Calculated properties

We ran PBE0-D3(BJ)/SMD//B3LYP-D4 on the aqueous cleavage of the Si-O bond of SiF3-OSiH3 (a cluster model of SiO2) by HF2⁻ with NH4⁺ (3 further explicit waters, etchant at 1 mol/L, its parts already together, associative path) (remark: this method missed its lab check) and found that its ΔG of the product complex vs. separated reactants (25 °C) is -24.8 kJ mol⁻¹. We ran ωB97M-V/C-PCM//B3LYP-D4 on neutral Si–Ge bond hydrolysis in Si(GeH3)2(OH)–GeH3 (SiGe cluster model) in water (3 additional explicit water molecules, pure water, associative mechanism) (remark: this method missed its lab check) and found that its ΔG of the product complex vs. separated reactants (25 °C) is -59.0 kJ mol⁻¹. We ran ωB97M-V/SMD//B3LYP-D4 on the aqueous cleavage of the Si-O bond of Si(OH)2F-OSi(OH)3 (a cluster model of SiO2) by water (helped by NH3) (3 further explicit waters, etchant at 1 mol/L, associative path) (remark: this method missed its lab check) and found that its ΔG of the product complex vs. separated reactants (25 °C) is 20.9 kJ mol⁻¹. We ran PBE0-D3(BJ)/SMD//B3LYP-D4 on the attack of HF(aq) that breaks the Si–N bond of Si(OH)3-N(SiH3)2 (a cluster representing silicon nitride) (microsolvated by 3 extra waters, 1 mol/L etchant, associative route) (remark: this method missed its lab check) and found that its ΔG of the product complex vs. separated reactants (25 °C) is -26.5 kJ mol⁻¹. We ran ωB97M-V/SMD//B3LYP-D4 on NH2O⁻-induced Si–Si cleavage of Si(SiH3)2(OH)-SiH3 in water (cluster model for Si) (microsolvated by 3 extra waters, 1 mol/L etchant, associative route) (remark: this method missed its lab check) and found that its ΔG of the product complex vs. separated reactants (25 °C) is -100.1 kJ mol⁻¹. When the aqueous reaction of HF with Ge(OH)3-NHGe(OH)3 (a model cluster for the oxidised surface of germanium nitride) that breaks the Ge–N bond (microsolvated by 3 extra waters, 1 mol/L etchant, associative route) is calculated with ωB97M-V/SMD//B3LYP-D4 (remark: this method missed its lab check), the ΔG of the product complex vs. separated reactants (25 °C) is -7.7 kJ mol⁻¹. When the aqueous cleavage of the Si-N bond of Si(NH2)2F-NHSiH3 (a cluster model of silicon nitride) by HF2⁻ (4 further explicit waters, etchant at 1 mol/L, associative path) is calculated with ωB97M-V/C-PCM//B3LYP-D4 (remark: this method missed its lab check), the ΔG of the product complex vs. separated reactants (25 °C) is -51.5 kJ mol⁻¹. We ran LC-ωPBE-D3(BJ)/SMD//B3LYP-D4 on the cleavage of the Si–Sn bond by aqueous F⁻ in the SiH3-SnH3 cluster model of SiGeSn (microsolvated by 3 extra waters, 1 mol/L etchant, associative route) (remark: this method missed its lab check) and found that its ΔG of the product complex vs. separated reactants (25 °C) is -5.9 kJ mol⁻¹. When the aqueous cleavage of the Hf-O bond of Hf(OH)3-OY(OH)2(H2O) (a cluster model of doped or mixed HfO2) by HF with H3O⁺ (3 extra explicit H2O, [preassociated etchant] = 1 M, via initial coordination of the entering group to the metal) is calculated with ωB97M-V/SMD//B3LYP-D4 (remark: this method missed its lab check; includes the metal's uptake of water; the metal may hold too few waters; forms with a further bridge, which can be much lower, were left out), the ΔG of the product complex vs. separated reactants (25 °C) is -197.7 kJ mol⁻¹. We ran ωB97M-V/C-PCM//B3LYP-D4 on the aqueous cleavage of the Si-Si bond of Si(OH)-Si under the dimer of a nine-atom cage cut from Si(100) and capped with H (a cluster model of silicon) by OH⁻ (3 further explicit waters, etchant at 1 mol/L, associative path) (remark: this method missed its lab check) and found that its ΔG of the product complex vs. separated reactants (25 °C) is -103.4 kJ mol⁻¹. We ran PBE0-D3(BJ)/SMD//B3LYP-D4 on the aqueous cleavage of the Si-N bond of Si(OH)2-NH in the ring Si(OH)2NH(SiH2NH)3 (a cluster model of silicon nitride) by water (3 additional explicit water molecules, pure water, associative mechanism) (remark: this method missed its lab check) and found that its ΔG of the product complex vs. separated reactants (25 °C) is -15.6 kJ mol⁻¹. We ran ωB97M-V/SMD//B3LYP-D4 on the aqueous cleavage of the Si-Si bond of Si(SiH3)(CH3)(OH)-SiH3 (a cluster model of silicon with carbon) by F⁻ (3 further explicit waters, etchant at 1 mol/L, associative path) (remark: this method missed its lab check) and found that its ΔG of the product complex vs. separated reactants (25 °C) is -66.7 kJ mol⁻¹.